Compound	System	Theory	Remark	H_rel (298 K, separated reactants as zero) [kJ mol⁻¹]
intermediate of the gas-phase silylation Ir(Me-amd)(CO)2 + SiH4 → Ir(SiH3)(CO)2 + HMe-amd	singlet, whose only reacting bonds are the old Ir-N and the new Ir-Si; HMe-amd: N,N'-dimethylacetamidine, Me-amd: N,N'-dimethylacetamidinate	ωB97M-V//ωB97X-D3(BJ)	not checked against measurements	-59.4
entrance-channel complex of the gas-phase HfCl4 + Si(NH2)4 → Hf(NH2)Cl3 + SiCl(NH2)3 reaction	singlet; second reactant: a molecular model of an amino group; surface modeled: silicon nitride	ωB97M-V//ωB97X-D3(BJ)	not checked against measurements	-161.9
the product complex of the gas-phase reaction CoCp(CO)2 + C6H5OH → Co(OC6H5)(CO)2 + CpH	singlet; second reactant: a molecular model of a phenolic hydroxyl; surface modeled: an oxidised carbon mask, or a resist	PBE0-D3(BJ)//ωB97X-D3(BJ)	not checked against measurements	112.7
the reactant complex of the gas-phase ligand exchange Ru(EtCp)(dmpd) + Al(CH3)3 → Ru(EtCp)(CH3) + Al(dmpd)(CH3)2	singlet; dmpd: 2,4-dimethylpentadienyl	PW6B95-D3(BJ)//ωB97X-D3(BJ)	not checked against measurements	-59.0
reactant complex of the gas-phase ligand exchange Ti(N(CH3)2)3Cp + AlH3 → TiH(N(CH3)2)2Cp + AlH2(N(CH3)2)	singlet	r2SCAN-D4//ωB97X-D3(BJ)	not checked against measurements	-120.9
entrance-channel complex of the gas-phase HfCl4 + HOSiH2OSiH2OH → Hf(OSiH2OSiH2OH)Cl3 + HCl reaction	singlet; second reactant: a molecular model of a pair of neighbouring silanols; surface modeled: silica	ωB97M-V//ωB97X-D3(BJ)	not checked against measurements	-128.0
entrance-channel complex of the gas-phase Si(OCH3)3(CH2CH2CH3) + C6H5OH → Si(OCH3)2(OC6H5)(CH2CH2CH3) + CH3OH reaction	singlet; second reactant: a molecular model of a phenolic hydroxyl; surface modeled: an oxidised carbon mask, or a resist	ωB97M-V//ωB97X-D3(BJ)	not checked against measurements	-39.8
intermediate in the gas-phase exchange of ligands between TaCl5 and AlH(CH3)2 to give TaHCl4 and Al(CH3)2Cl	singlet, with both the old and the new bonds	r2SCAN-D4//ωB97X-D3(BJ)	not checked against measurements	-134.5